Simulation summary

We ran DFT-r2SCAN on rhombohedral Co2PtSn4 (space group R-3m, rhombohedral) and found that its field gradient Vzz (Pt) is -27.3 ×10²¹ V/m² and its field gradient's asymmetry (Pt) is 0.08.